Calculated properties

When VHg5Ag2 (space group I4/mmm) is calculated with HSEsol, the theoretical VBM–CBM gap is 0.00 eV.

When SnNi3Pt4 (space group I4/mmm) (without spin polarization) is calculated with HISS, the theoretical VBM–CBM gap is 0.00 eV.

We ran DFT-r2SCAN on NaCs3Te4 (space group Immm) (+0.8% [001] uniaxial strain) and found that its theoretical VBM–CBM gap is 0.51 eV.

Experimentally, FeSi (cubic) has a band gap of 0.06 eV (approximate, at or below 100 K; gap disappears on warming). When FeSi (space group P2_1/c) (+1.6% [100] uniaxial strain) is calculated with PBEsol+SOC, the theoretical VBM–CBM gap is 0.00 eV.

We ran LDA (VWN) on NiV7 (space group I4/mmm) and found that its theoretical VBM–CBM gap is 0.00 eV.

We ran vdW-DF3-opt2 on AuCuSc3 (space group P2/m) and found that its theoretical VBM–CBM gap is 0.00 eV.

When Cs2SiH6 (space group Fm-3m) (-1% [001] uniaxial strain) is calculated with DFT-HSE06, the theoretical VBM–CBM gap is 3.41 eV.

When Cs2FeBrF6 (space group I4/mmm) (spins alternating (110) planes) is calculated with mTASK, the theoretical VBM–CBM gap is 2.33 eV.

We ran rev-vdW-DF2 on SnZrTiSe6 (space group P312) and found that its theoretical VBM–CBM gap is 0.00 eV.

When PbSnCu8Pt6 (space group P-1) ((001) plane strained biaxially by -1.5%, remaining dimensions unchanged) is calculated with DFT-HSE06, the theoretical VBM–CBM gap is 0.00 eV.

When C4H8N2O4 (space group C2/m) (at 2 GPa) is calculated with MN12-SX, the theoretical VBM–CBM gap is 4.53 eV.

When Al6Se5S (space group P3m1) (ε_biax = +3% in the (0001) plane) is calculated with DD-PBE0, the theoretical VBM–CBM gap is 1.98 eV.

When AlCuAgPt (space group Pmmm) ((001) plane strained biaxially by +1.6%, remaining dimensions unchanged) is calculated with WC, the theoretical VBM–CBM gap is 0.00 eV.

When Ga5Ni2RhRu2 (space group R-3m) (-1% [0001] uniaxial strain) is calculated with DFT-r2SCAN, the theoretical VBM–CBM gap is 0.00 eV.

When In2CaSr2As4 (space group C2/m) is calculated with vdW-DF, the theoretical VBM–CBM gap is 0.26 eV.

When ScSiSe3 (space group R-3) (+4.5% biaxial strain in the (0001) plane) is calculated with HSE06+D3, the theoretical VBM–CBM gap is 2.17 eV.

We ran DFT-HSE06 on RuTa7 (space group Im-3m) and found that its theoretical VBM–CBM gap is 0.00 eV.

We ran rev-vdW-DF2+SOC on AlCoFe2C (space group P4/mmm) (external pressure of 1.5 GPa) and found that its theoretical VBM–CBM gap is 0.00 eV.

We ran DFT-r2SCAN on CdBa2S3 (space group Pnma) and found that its theoretical VBM–CBM gap is 2.50 eV.

When Co3Nb (space group I4/mmm) (external pressure of 1.5 GPa) is calculated with DFT-PBEsol, the theoretical VBM–CBM gap is 0.00 eV.

When Ni5S (space group P-1) (cell parameters taken from Pd5S) is calculated with DFT-PBEsol, the theoretical VBM–CBM gap is 0.00 eV.

We ran MVS on AlInZrTa (space group P4mm) and found that its theoretical VBM–CBM gap is 0.00 eV.

When Li4CaP2 (space group R-3m) is calculated with DFT-HSE06, the theoretical VBM–CBM gap is 1.74 eV.

When NiBaF6 (space group R-3m) is calculated with LAK, the theoretical VBM–CBM gap is 2.27 eV.